{"formula": "ordered Sn0.5Si0.5O2", "sg": "Cmmm", "case": "Pm chemical order, 67% hetero-pairs", "xc": "PBE", "remark": "doubtful: it includes the strain energy of another functional's geometry", "relative energy vs. Pmn21 ordering [meV atom⁻¹]": -10.13}
{"formula": "ordered Ge0.5Si0.5O2", "sg": "P2/m", "xc": "rigid-ion Morse (force field)", "relative energy vs. Pmn21 ordering [meV atom⁻¹]": 0.263}
{"formula": "W2S3Se", "sg": "Cm", "xc": "PET-OMAD-S+D3(BJ) (machine-learned potential)", "relative energy vs. Pmn21 ordering [meV atom⁻¹]": 2.379}
{"formula": "Cu3PS4", "sg": "Pmc21", "xc": "PBE", "remark": "doubtful: it includes the strain energy of another functional's geometry", "relative energy vs. Pmn21 ordering [meV atom⁻¹]": 108.9}
{"formula": "GaLiS2", "sg": "Fdd2", "xc": "PET-OMat-S+D3(BJ) (machine-learned potential)", "relative energy vs. Pmn21 ordering [meV atom⁻¹]": -92.39}
{"formula": "ordered In0.5Ga0.5As", "sg": "Aem2", "xc": "PBEsol", "relative energy vs. Pmn21 ordering [meV atom⁻¹]": -3.052}
{"formula": "W2SSe3", "sg": "P21/m", "xc": "r2SCAN+rVV10", "relative energy vs. Pmn21 ordering [meV atom⁻¹]": -0.177}
{"formula": "ordered GeS0.5Se0.5", "sg": "P21/c", "xc": "PET-MAD-S 1.6 (machine-learned potential)", "remark": "doubtful: it includes the strain energy of another functional's geometry", "relative energy vs. Pmn21 ordering [meV atom⁻¹]": -1.233}
{"formula": "ordered In0.5Ga0.5P", "sg": "Fdd2", "xc": "PET-OMAD-S+D3(BJ) (machine-learned potential)", "relative energy vs. Pmn21 ordering [meV atom⁻¹]": -7.140}